Simulation summary

Ba3Tm2O5Cl2 (I4/mmm); PBEsol; largest single-site spin moment (m_max): 1.814 μ_B
ScAuCuGa (F-43m), (110) surface, 6.7 Å film; r²SCAN; average DOS within approximately ±0.2 eV of the Fermi level: 0.459 states/eV per atom
Al4PAsSb2 (Amm2), neutral vacant As site (VAs), 48 atoms per supercell, pure elements as reference; r²SCAN (remark: doubtful); E_form: 4.1 eV
ordered In0.75Al0.25As (I-42m), Te substitutional on As (TeAs), substitution level 1/16; HSE06; substitution energy: 1.0 eV
Sr4Sn4O11 (Pm); LDA (remark: doubtful: it includes the strain energy of another functional's geometry); enthalpy of formation: -2.5 eV atom⁻¹
Ag2SiTe3 (010) (P21/c), film thickness 7.3 Å; HSE06; conduction band minimum below the vacuum level: 4.5 eV
CoRhF6 (11-20) (R-3), film thickness 5.0 Å; PBEsol; vacuum work function: 7.4 eV
K3ReC4N4O2 (P-1), Ga substituting for C (site 1 of 2), 1 in 8; HSE06; lattice parameter along the a axis: 6.627 Å; b-axis lattice constant: 7.291 Å; unit-cell parameter c: 7.579 Å; d_avg (doped site to nearest atom): 1.779 Å; relative variation of the volume per atom: 4.874 %